At the DFT (r2SCAN) level, AsCuGeZr (P4/nmm) shows an elastic constant (C11) of 209 GPa, an elastic constant (C12) of 84.8 GPa, an elastic constant (C13) of 92.6 GPa, an elastic constant (C33) of 180 GPa, an elastic constant (C44) of 69.3 GPa and an elastic constant (C66) of 83.5 GPa.
At the r2SCAN+U level, Cl7Cs3Pu (Cm) shows a mean Bader charge (Cs) of 0.89 e, a mean Bader charge (Pu) of 2.30 e and a mean Bader charge (Cl) of -0.71 e.
At the DFT (r2SCAN) level, Cs2Ga2Sb2O7 (P-3m1) shows an electron density of states mass of 1.4 m_e, an effective density of conduction states at 300 K of 4.3e+19 per cm³, a distance to the next conduction band of 0.99 eV, a hole mass of 16 m_e, a hole density of states mass of 27 m_e and an effective density of valence states at 300 K of 3.5e+21 per cm³.
According to r2SCAN+U shifted to the HSE06 gap, Cs2F6NaV (C2/m) has a refractive index at long wavelengths of 1.51, an electronic permittivity of 2.27, a refractive index at 589 nm of 1.52, a birefringence at long wavelengths of 0.004, a birefringence at 589 nm of 0.004 and a Abbe number of 81.